At the DSH level, CsLiZrF$_6$ [P312] shows a calculated energy band gap of 13.20 eV.
According to AM05, Sr$_2$Ca$_2$Bi$_2$S [I4/mmm] (under uniaxial strain of -3% in the [001] direction) has a volume of 32.6 Å3/atom.
At the PET-MAD-S 1.6 (machine-learned potential) level, CdGeBi$_2$ [I$\bar{4}$2d] shows a min. optical phonon freq. at Γ (imag. as negative) of 23.75 cm^-1.
At the DFT-PBEsol level, Mg$_4$TeSe$_3$ [Pm$\bar{3}$m] (remark: without LO-TO splitting) shows an ω$_{max}$(Γ) of 277 cm^-1.
According to PBEsol on HSE06 bands+SOC, Ga$_2$PAs [P3m1] (ε$_{biax}$ = -0.5% in the (0001) plane) has an isotropic average of the electron mobility at T = 300 K of 432.3 cm²/(V s), an electron mobility (strain-plane average, 300 K) of 460.7 cm²/(V s), a μ$_e$ at 300 K (⊥ strained plane) of 375.4 cm²/(V s), an orientation-averaged mobility of holes at 300 K of 579.2 cm²/(V s), an average μ$_h$ in the strain plane at 300 K of 758.5 cm²/(V s) and a hole mobility μ$_⊥$ at 300 K (perpendicular to the strain plane) of 220.6 cm²/(V s). Measurements on GaP0.5As0.5 (alloy, F-43m) find an electron mobility of 250 cm²/(V s) (single crystal, film, 1.5e+17 carriers per cm³, 300 K, epitaxial, n-type, Se, Te or Sn doped).
At the DFT-PBEsol level, Ti4PdAg3 [P4/mmm] shows a min. optical phonon freq. at Γ (imag. as negative) of 58.30 cm^-1, an ab-plane electron-phonon resistivity at 300 K of 26.57 micro-ohm cm, a c-axis electron-phonon resistivity at 300 K of 40.30 micro-ohm cm, an electron-phonon coupling strength λ of 0.658 and an electronic mean free path at T = 300 K of 2.671 nm.
According to WC, V$_6$Mo$_3$Al$_2$Zn [Immm] has an electronic DOS in a window of about ±0.4 eV centered on the Fermi energy of 1.058 states/eV per atom.
At the WC level, NbVW [I4mm] (at the lattice parameters of VCrW) shows an electronic DOS in a window of about ±0.2 eV centered on the Fermi energy of 0.782 states/eV per atom and an average Fermi velocity of 5.777 10⁵ m/s.
At the DFT-r2SCAN level, 2H-AuAlO$_2$ [P6$_3$/mmc] shows a density of 9.550 g/cm^3, a mean nearest-neighbour distance of 1.969 Å, an a of 2.900 Å, a c of 12.22 Å and a mean distance d$_{avg}$ of the 6 nearest atoms from the Al site of 1.921 Å.
According to DFT-HSE06, AgVO$_3$ [Cm] has a calculated energy band gap of 3.23 eV.
At the RPA@r2SCAN level, hcp Pb [P6$_3$/mmc] (starting from hexagonal close packing) (remark: doubtful: it includes the strain energy of another functional's geometry) shows a ΔE vs. FCC of 25.23 meV/atom.
According to r2SCAN+D3(BJ), MgVI$_4$ [R$\bar{3}$m] (uniaxial strain ∥ [11$\bar{2}$0]: +3.6%, transverse dimensions constant) has a mean nearest-neighbour distance of 2.878 Å, a shortest bond length from Mg to its first coordination sphere of 2.898 Å and a longest Mg–X distance (X = first-shell neighbor) of 2.950 Å.
According to DFT-PBEsol, Cd$_5$ZnSe$_4$Te$_2$ [P3m1] has a B$_0$ of 48 GPa.
At the AM05 level, MnP-type NiSi shows an electronic DOS in a window of about ±0.2 eV centered on the Fermi energy of 0.251 states/eV per atom.
According to PET-MAD-S 1.6 (machine-learned potential), Sr$_3$Hf$_3$Sb$_2$P$_4$ [P$\bar{1}$] has a G$_H$ of 46.68 GPa, an aggregate Young's modulus Y (VRH) of 114.3 GPa, a Hill-averaged Poisson ratio of 0.225, a longitudinal sound speed in the polycrystalline material of 4.511 km s⁻¹, a speed of sound (shear waves, polycrystal) of 2.688 km s⁻¹ and a θ$_D$ from elastic constants of 303.1 K.
At the DFT-PBEsol level, PdSnF$_6$ [R$\bar{3}$] (ε$_{biax}$ = +1.5% in the (0001) plane) shows an electronic DOS in a window of about ±0.2 eV centered on the Fermi energy of 0.619 states/eV per atom, an E(ε) − E(0) of 0.144 meV/atom and an average in-plane normal stress (+ tensile, − compressive) of 0.154 GPa.
At the BLYP level, Ag2CoSn [P63/mmc] (on the lattice of Mg2CoSn) shows a total magnetic moment per atom of 0.00 μB per atom.
According to DFT-r2SCAN, Ca$_3$Ga$_2$As$_4$ [C2/c] has a hole conductivity effective mass (directional harmonic mean) of 0.240 m_e.
According to PET-OMat-S (machine-learned potential), MnCo2Sn3 [Cmmm] (+2% biaxial strain in the (100) plane) (remark: without LO-TO splitting) has an ω$_{max}$(Γ) of 236 cm^-1.
At the DFT-r2SCAN level, Ga$_2$Te$_5$ [I4/m] shows a min. optical phonon freq. at Γ (imag. as negative) of 64.58 cm^-1, a lattice thermal conductivity (κ$_{xx}$ + κ$_{yy}$ + κ$_{zz}$)/3 at 300 K of 2.776 W/mK, a κ$_L$,c(300 K) of 3.990 W/mK and an orientation-averaged phonon thermal conductivity at 300 K for isotopically pure material of 2.822 W/mK.
At the DFT-PBEsol level, TaZnAl$_2$ [I4/mmm] (remark: without LO-TO splitting) shows an ω$_{max}$(Γ) of 352 cm^-1.
At the EAM (force field) level, TiCuAg [P6$_3$/mmc] shows a B$_0$ of 111 GPa.
According to DFT-r2SCAN, Heusler MnFe$_2$Si (shear strain of +3.6% between the [110] and [001] directions) has an electronic DOS in a window of about ±0.2 eV centered on the Fermi energy of 0.913 states/eV per atom, an average Fermi velocity of 1.535 10⁵ m/s, a degree of spin polarisation around E$_F$ of 99.18 %, a max. atomic spin moment m$_s$ of 2.832 Bohr magnetons, an E(ε) − E(0) of 8.471 meV/atom and a tangential stress of 7.062 GPa.
At the DFT-HSE06 level, Sc$_2$MnFeAu$_8$ [I4/mmm] shows an electronic DOS in a window of about ±0.4 eV centered on the Fermi energy of 0.299 states/eV per atom, a degree of spin polarisation around E$_F$ of 0.32 % and a max. atomic spin moment m$_s$ of 4.541 Bohr magnetons.